Simulation summary

[r2SCAN ΔSCF on r2SCAN+rVV10 geometries] bare monoclinic-phase ZrO2 (-111) substrate, F atom (bonded to C; one of 3 alike) of intact adsorbed CF3COOH, coverage 0.75 per nm² (remark: its lab check passed, but had no case like this; at best metastable, as a reacted form is lower; a bond of the surface opens): F 1s BE (vs. E_vac of the adsorbate-free surface, one-point calibration to experiment) = 692.77 eV